Formula & Space group & System & Functional & Remark & Result \\
\hline
Ag2Lu & I4/mmm & r2SCAN structure & PBEsol + Boltzmann transport with a constant mean free path & not checked against measurements & [ρ(B) − ρ(0)]/ρ(0) (orbital, B ⊥ J, mean of three axes, Bλ = 100 T nm) 0.93 %; [ρ(B) − ρ(0)]/ρ(0) (orbital, B ⊥ J, mean of three axes, Bλ = 1000 T nm) 22 %; orbital Δρ_∥/ρ_0 averaged over three axes at Bℓ = 100 T·nm 0.30 %; orbital Δρ_∥/ρ_0 averaged over three axes at Bℓ = 1000 T·nm 12 % \\
Si0.5Ge0.5(100)-(2×1), with one H on each dimer atom & - & etch step (*Ge)2(*SiH)GeH + HF(g) + H2O(g) → (*Ge)2(*SiH)GeF + H2(g) + H2O(g) (HF replacing H, with H2O as the proton's relay), 1.22 nm² cell & HSE06-D3(BJ)//r²SCAN+rVV10 & not checked against measurements; one random arrangement of the alloy & E_coads of both molecules before reaction (negative if bound) -0.68 eV; ΔE_rxn (separated reactants → separated products) -0.21 eV; reaction energy before product desorption, relative to the separated reactants -0.68 eV; desorption energy of the two gaseous products together 0.47 eV \\
O-covered Ir(111) (0.25 ML, fcc sites, 2×2) & - & Cl atom (bonded to Ir of the surface) of reacted Si2Cl6 (split into Cl2Si (on Ir and O), Cl3OSi (with O from the slab, on Ir) and Cl (on Ir)), coverage 0.98 per nm² & RPBE ΔSCF on r²SCAN+rVV10 geometries & not checked against measurements; other products may be lower & Cl 2p3/2 core-level shift (CLS) from Cl bound to Si in gas-phase Si2Cl6 after conversion to the vacuum scale by adding the adsorbate-free surface's work function -3.79 eV \\
dissociative electron attachment to gas-phase FeF2(CO)2 producing FeF2(CO)⁻ and CO & - & - & PBE0-D3(BJ)//ωB97X-D3(BJ) & not checked against measurements & thermochemical threshold E_th(0 K) -1.22 eV \\
the reaction SiH2N(C(CH3)(NCH(CH3)2))(CH(CH3)2)* → iPr-amd* + SiH2* on Co/Si-terminated CoSi(100) & - & iPr-amd: N,N'-diisopropylacetamidinate & rev-vdW-DF2 & not checked against measurements & reaction energy at infinite separation of the adsorbed species -0.29 eV \\
the reaction Al(N(CH3)2)* → Al* + N(CH3)2* on Al/Sc-terminated Al3Sc(111) & - & - & harmonic transition-state theory on rev-vdW-DF2 & this method missed its lab check on barriers & log10 k_f(200 °C) in s⁻¹ 7.4; log10 k_f(300 °C) in s⁻¹ 8.3; log10 k_f(400 °C) in s⁻¹ 8.9; log10(k_rev/s⁻¹) at 300 °C, per site at unit coverages 9.4 \\
gas-phase dissociative electron attachment e⁻ + FeCp(SiH3)(CO) → Fe(SiH3)(CO) + Cp⁻ & - & - & B2GP-PLYP-D3(BJ)//ωB97X-D3(BJ) & not checked against measurements; spin-contaminated & thermochemical threshold E_th(0 K) 1.52 eV \\
HfO2:Ce (Pca2₁, Ce on 6.25% of cation sites) & - & clamped to the polar phase's (111) plane at -2% biaxial strain, in its own lowest orientation, one quasi-random Hf30Ce2O64 cell & r²SCAN+rVV10 & - & mean Bader net atomic charge on cerium 2.41 e; mean Bader net atomic charge on hafnium 2.73 e; mean Bader net atomic charge on oxygen -1.35 e \\